monoclinic Ge₃S₄Sr (space group Pm), electrons as charge carriers | HSE06+SOC | Seebeck coefficient at 600 K (doping 1e+18 per cm³) -490 μV/K | Seebeck coefficient at 600 K (doping 1e+19 per cm³) -292 μV/K | Seebeck coefficient at 600 K (doping 1e+20 per cm³) -104 μV/K
orthorhombic KO₄PZn (space group Pna2₁), electrons as charge carriers | r²SCAN+SOC | Seebeck coefficient at 600 K (doping 1e+18 per cm³) -494 μV/K | Seebeck coefficient at 600 K (doping 1e+19 per cm³) -298 μV/K | Seebeck coefficient at 600 K (doping 1e+20 per cm³) -124 μV/K